The initial uptake of bis(ethylcyclopentadienyl)ruthenium with no inhibitor on amorphous MoO3 with 4.1 OH per nm² (a model of molybdenum's native oxide) versus methylated amorphous SiO2 (a model of SiOCH), with 2.8 Si-CH3 and 1.4 OH per nm² (gas-phase precursor at a pressure of 10 Pa) was studied in transition-state theory on rev-vdW-DF2//r2SCAN+rVV10 (no better than guessing on published processes) (remark: this method missed its lab check on sticking probabilities; first steps on ideal surfaces, not a film's selectivity; one patch of a glass that a learned potential made; the limits are for a further step that takes 1 s or no time; the slab may have a lower form; this approach missed its lab check on selectivity; uptake on SiOCH may be too high), where its log₁₀ of uptake rate on oxidized Mo over SiOCH (lower limit, 150 °C) equals 12.2 and its upper bound of the log10 uptake-rate ratio of oxidised Mo to SiOCH at 150 °C equals 22.0.